Computed values

Task: estimate the PBE+U result for nickel oxide (Ni7O8) (space group C2/m).
Answer: average volume per atom 10.1 Å^3/atom

Task: estimate the r2SCAN+rVV10 result for barium gold tin telluride (BaAu2SnTe4) (space group I222).
Answer: ρ_calc 7.04 g/cm³, ΔE vs. competing phases 35 meV per atom and cohesion energy 3.53 eV/atom

Q: What does r2SCAN meta-GGA give for scandium beryllium germanide (Sc4Be3Ge4) (space group P3m1)?
A: The ρ_calc is 4.51 g/cm³, the ΔE vs. competing phases is 99 meV per atom, the cohesion energy is 4.51 eV/atom and the DOS(E_F) is 0.41 per eV per atom.

Task: estimate the r2SCAN meta-GGA result for VI2 (space group Pbcn).
Answer: ρ_calc 5.34 g/cm³, ΔE vs. competing phases 99 meV per atom and cohesion energy 3.16 eV/atom
In the lab, VI2 (P-3m1) shows a density of 5.25 g/cm³ (X-ray density) and a cohesive energy of 3.4 eV per atom (heats of formation).